Simulation summary

* Ga3RhSi2Y3 (P-62m, hexagonal): GGA-PBEsol incompressibility 106 GPa
* RbSbSr (P4/nmm, tetragonal): GGA-PBEsol incompressibility 16 GPa
* FeCo3Ni8 (P-31m): MACE-MPA-0 (machine-learned potential) incompressibility 207 GPa
* Ag3F4LiSr4Te4 (I-42m, tetragonal): PET-MAD-S 1.6 (machine-learned potential) incompressibility 49 GPa
* Sb5Sc6Te (C2/m, monoclinic): GGA-PBEsol incompressibility 72 GPa
* Cd2HgS4Zn (Amm2, orthorhombic): PET-MAD-S 1.6+D3(BJ) (machine-learned potential) incompressibility 63 GPa
* IrCo3Ni (Cm): GGA-PBEsol incompressibility 251 GPa
* W2MoSe3STe2 (Cm): PET-OMAD-S+D3(BJ) (machine-learned potential) incompressibility 74 GPa